Calculated properties

According to DD-PBE0 on HSE06 geometries, a defect pair of antisite Ga on the As sublattice and a Si substitutional on As in gallium(III) arsenide (charge +1, spin 1, about Cs symmetry, nucleus: As with 4 Ga at 2.43 to 2.47 Å, 4.11 Å from the atom with the most spin, mean of 2 alike) (remark: the ground state is unsure) has an eQV_zz/h at the ⁷⁵As nucleus of 17.8 MHz and a spin density integrated over the atom's Voronoi cell of 0.050 electrons.